Computed values

| formula | space group | case | theory | remark | result |
|---|---|---|---|---|---|
| α-CaF2 | - | oxygen interstitial (O_i), at the energy minimum of the migration path | DFT-r2SCAN | a rival form or path lies close; not checked against measurements | defect relaxation volume for q = 0 8.7 Å^3 |
| HfO2/SiO2 on Si(001) | - | O atom (bonded to 2 Si at 1.62 Å with an angle of 147°; 3.4 Å from the defect's centre; 2.5 Å into the amorphous SiO2 from the Si/SiO2 interface at the channel's upper face) at a Si dangling bond (backed by two Si and one O) with added NH2 (charge 0; 0.2 Å into the amorphous SiO2 from the Si/SiO2 interface at the channel's upper face) in a stack | PBEsol ΔSCF on HSE06 geometries | atoms' shifts narrowly missed their lab check; one small model of the interface | O 1s BE shift vs. the mean BE inside defect-free a-SiO2 on the channel's top surface 0.11 eV; O 1s initial-state shift relative to the mean line in the amorphous SiO2 atop the channel, without the defect 0.14 eV; screening part of the O 1s core-level binding-energy shift vs. the average line in defect-free a-SiO2 on the channel's upper face -0.03 eV |
| diffusion of the pair of substitutional Cl and a vacancy on Si sites along the coincidence interface of tetragonal MoSi2(110) with N-terminated TiN(111) | - | lattices matched 4:9 by surface cells, in-plane rotation 0.1°, TiN lattice strained to fit by 0.9% and 0.6% | DFT-r2SCAN | this method missed its lab check; an idealized interface | point-defect segregation energy from bulk MoSi2 (negative if exothermic) -3.03 eV |
| Ge4SeS3 | P-1 | interstitial Mg, an ordered alloy | r2SCAN+rVV10 with HSE06 band edges | a further charge may be stable; a lower state may be missing | upper limit of the stable charge-state range 2 e |
| zircon-type HfSiO4 | - | defect pair of a nitrogen-on-oxygen substitution and a nitrogen-on-oxygen substitution (N_O–N_O), charge -1, spin 1/2, about C1 symmetry, nucleus: N with 1 Si at 1.65 Å and 2 Hf at 2.03 to 2.19 Å, part of the defect, 2.74 Å from the atom with the most spin | PBEsol on HSE06 geometries | this charge is never the stable one | isotropic hyperfine parameter A_iso of ¹⁴N 10.4 MHz; ¹⁴N anisotropic hyperfine constant b (A∥ = a + 2b) 10.8 MHz; ¹⁴N nuclear quadrupole coupling constant 1.80 MHz; net spin within the atom's Voronoi cell 0.228 electrons |
| reactant complex of the gas-phase protolysis Sc(Me-amd)Cp2 + CH3OH → Sc(CH3O)Cp2 + HMe-amd | - | singlet; HMe-amd: N,N'-dimethylacetamidine, Me-amd: N,N'-dimethylacetamidinate | ωB97X-D3(BJ) | - | S − S(separated reactants) at 298 K and 1 bar -167.8 J/(mol K); Hirshfeld group charge Q of the atoms originating from the first reactant 0.04 e |
| H3O⁺-assisted In–As bond oxidation by H2O2 in aqueous solution for the In(OH)2(H2O)-AsH2 cluster model of InAs | - | 3 additional explicit solvent waters, etchant standard state 1 mol/L, etchant pieces together from the start, non-lowest alternative, multistep oxidation | ωB97M-V/C-PCM//B3LYP-D4 | this method missed its lab check; the vibrations don't confirm a saddle; probably too high, as this functional overestimates saddles with a long O-O bond; the metal has fewer neighbors than in many solids, so may react far more easily than its film; the metal may hold too few waters; ωB97M-V's barriers on metals are below measured ones | effective activation Gibbs energy at 25 °C (maximum rise above the lowest preceding minimum, reactants included) 114.2 kJ/mol |
| pristine (111) facet of Ir | - | ordered monolayer of the alkyne C10H18 (R-C≡CH → RCC* + ½ H2, R = octyl), molecules packed at 4.49 per nm², 2 to a cell | rev-vdW-DF2 | this kind of calculation missed its lab check; such changes were mostly too negative | work function change upon coating -1.91 eV |
| Ia-3 phase of In2O3 with bromine incorporated at 2.08% of its oxygen sites (9.5×10²⁰ dopants per cm³) | - | periodically repeated neutral dopants, lattice constants fixed at the undoped r2SCAN values, no SOC | LAK on r2SCAN geometries | the same calculation in HSE06 missed its lab check | computed bandgap shift upon doping, measured between the host-like band edges 0.036 eV |
| oxygen-vacancy–nitrogen complex near the interface of an amorphous SiO2 film on amorphous InGaZnO4 | - | 3.1 Å deep in a-InGaZnO4, measured from interface 2 | DFT-HSE06 | one site in one model; a metastable level; the glass itself may hold the carrier; the passivant doesn't stay bonded at the defect; the defect moves or rebonds away from this site; includes a wider rearrangement of the stack; an unsure charge correction; its depth differs with its charge; this method missed its lab check | thermodynamic transition level ε(+5/+4) relative to the valence band maximum of amorphous InGaZnO4 2.31 eV |
| cubic BAs | F-43m, No. 216 | carbon-on-arsenic substitution (C_As), charge -1, Td symmetry, local vibrational mode: the 3rd highest of 4, mostly of atoms other than the defect's C, degenerate, in a phonon gap | HSE06 at r2SCAN's lattice | its lab check passed, but had no case like this | harmonic vibrational frequency (64-site supercell, single k-point) 576 cm⁻¹ |
| the reaction Ru(cyclo[CCHCHCHCH])* → Ru* + cyclo[CCHCHCHCH]* on Ru/Si-terminated CsCl-type RuSi(110) precovered with 14.4 Si per nm² | - | 0.97 nm² cell | harmonic transition-state theory on r2SCAN+rVV10//rev-vdW-DF2 | the same calculation in rev-vdW-DF2 missed its lab check on clean surfaces' barriers; the surface itself rearranges; the layer rearranges into a higher form than its reference, and a lower one may exist; only an estimate, as no saddle converged | log₁₀(k_−1/s⁻¹), reverse step, per site with θ = 1 for each reacting adsorbate, T = 300 °C -5.5 |
| β-Si3N4 (10-10) surface without adsorbates | - | Hf atom (bonded to 4 Cl, and to 2 N of the surface) of intact adsorbed HfCl4, coverage = 0.76/nm2 | r2SCAN ΔSCF on r2SCAN+rVV10 geometries | its lab check passed, but had no case like this; partly dissociated, with a bond stretched by over 18%; its calibration, in a metal, may not carry over; at best metastable, as a reacted form is lower; less sure, as electrons probably drifted into a level that the hole pulls down; less sure for a transition metal in a compound | binding energy E_b of the hafnium 4f7/2 level with respect to the vacuum level of the surface without adsorbates (calibrated to one measured line) 24.10 eV |
| initially adsorbate-free p(2×2) buckled-dimer Si0.5Ge0.5(100), bearing 1.6 adsorbed O atoms per nm² | - | removal of one surface atom as GeO(g), cell area 1.23 nm² | RPBE//r2SCAN+rVV10 | not checked against measurements; a rebuilt layer, which a real surface needn't reach; an upper bound; one random arrangement of the alloy | energy cost of removal at the easiest site found, with any ligands abstracted from the surface 3.45 eV |
| ferroelectric Pca2_1 Hf0.5Zr0.5O2(001) film sandwiched between Mo(110) electrodes under short-circuit conditions | - | 8 cation planes, ordered alloy, coherently strained bcc Mo, abrupt single-domain, P (vs cubic fluorite) from bottom to top, O_i between cation planes 1 and 2 from the bottom, 1 per 79 Å², neutral cell | RPBE on r2SCAN+rVV10 geometries | not checked against measurements; the defect may be spread over several sites | formation energy of the added O, relative to O2 at 0 K, uncorrected -1.87 eV |
| amorphous In-Ga-Zn oxide (In:Ga:Zn = 1:1:2) | - | In atom (with a share of the trapped electrons; neighbours O at 2.10, 2.21, 2.22 and 2.64 Å; nearest metal Zn at 2.60 Å; 1.75 Å from the defect) at an O vacancy with one H 3.1 Å away (charge -1; as H on metal; the missing O was bonded to 2 Ga and 1 Zn; the metals nearest to the vacant site are In at 1.8 Å, Zn at 2.1 Å, Ga at 2.7 Å, In at 3.0 Å and Ga at 3.1 Å) | r2SCAN ΔSCF | not checked against measurements; a learned potential made the glass; it may ionize in a larger cell; metals trap two of the electrons, and in HSE06 such forms are almost never as stable as charge +1; without the cell's charged background, about 0.2 eV higher per unit of positive charge | ΔE_B(In 3d) with respect to the pristine-film In average -0.61 eV |